Simulation summary

Crystal & Space group & Case & Functional & Volume [Å³/atom] \\
\hline
Zn3O4 & Fd-3m & +1.2% biaxial strain in the (111) plane & MACE-MPA-0 (machine-learned potential) & 11.2 \\